Calculated properties

At the r2SCAN level, rhombohedral AgCo3Pd2Se8 [R3m, #160] shows a magnetic moment of 0.00 μB/atom.
According to r2SCAN+rVV10, cubic Cs2NaEuCl6 [Fm-3m, #225] has a magnetic moment of 0.60 μB/atom.